First-principles data

## BaAuO2 (P63/mmc), (11-20) facet, 10.5 Å thick
hybrid DFT (HSE06) results
remark: doubtful: a missing or small moment may come from starting with too little spin, or none
electronic DOS in a window of about ±0.2 eV centered on the Fermi energy: 0.846 states/eV per atom

## Sc5Pd4Zn (P4/mmm), (110) facet, 6.9 Å thick
r2SCAN+rVV10 results
electronic DOS in a window of about ±0.2 eV centered on the Fermi energy: 0.772 states/eV per atom

## RhPt8Al2 (C2/m), (100) surface, 13.3 Å film
hybrid DFT (HSE06) results
electronic DOS in a window of about ±0.2 eV centered on the Fermi energy: 0.599 states/eV per atom

## BaZnSi (P63/mmc), (11-20) facet, 6.4 Å thick
BEEF-vdW results
electronic DOS in a window of about ±0.2 eV centered on the Fermi energy: 0.581 states/eV per atom

## ordered CoGe0.2Si0.8 (P4/m)
BEEF-vdW results
electronic DOS in a window of about ±0.2 eV centered on the Fermi energy: 0.663 states/eV per atom

## HfTaS3Se (Pm), sheet, 1 layer
r2SCAN+D3(BJ) results
remark: doubtful
electronic DOS in a window of about ±0.2 eV centered on the Fermi energy: 0.375 states/eV per atom

## Ta4Ru (I4/m), (110) facet, 5.1 Å thick
MGGAC results
electronic DOS in a window of about ±0.2 eV centered on the Fermi energy: 1.510 states/eV per atom

## MnCuGa (P-62m), (10-10) facet, 8.1 Å thick
hybrid DFT (HSE06) results
electronic DOS in a window of about ±0.2 eV centered on the Fermi energy: 0.307 states/eV per atom
DOS spin polarization near E_F: -35.91 %
largest atomic spin magnetic moment: 4.332 μ_B

## RhCo3 (P63/mmc)
MS-PBEl results
electronic DOS in a window of about ±0.2 eV centered on the Fermi energy: 0.800 states/eV per atom
DOS spin polarization near E_F: -54.28 %
largest atomic spin magnetic moment: 1.872 μ_B

## InSn2 (I4/mmm), (001) surface, 7.4 Å film
TM results
remark: doubtful
electronic DOS in a window of about ±0.2 eV centered on the Fermi energy: 0.700 states/eV per atom

## SrCu2As2 (P4/nmm), (100) facet, 10.6 Å thick
DFT (PBEsol) results
electronic DOS in a window of about ±0.2 eV centered on the Fermi energy: 0.325 states/eV per atom

## HfNb2P (Cmcm)
TM results
electronic DOS in a window of about ±0.2 eV centered on the Fermi energy: 0.433 states/eV per atom